| formula | method | remark | ballistic-limit conductance per cross-sectional area, current crossing the (001) plane [×10¹⁵ S/m²] | ballistic-limit conductance per cross-sectional area, current crossing the (110) plane [×10¹⁵ S/m²] | ballistic-limit conductance per cross-sectional area, current crossing the (111) plane [×10¹⁵ S/m²] | direction-averaged specific Sharvin conductance [×10¹⁵ S/m²] |
|---|---|---|---|---|---|---|
| cubic CTa | r2SCAN | not checked against measurements | 0.942 | 1.08 | 1.14 | 1.07 |